When SrPt3P in P4/nmm is calculated with r2SCAN, the T$_{c}$ using a Morel–Anderson pseudopotential μ* of 0.10 is 12 K and the T$_{c}$ using a Morel–Anderson pseudopotential μ* of 0.16 is 10 K.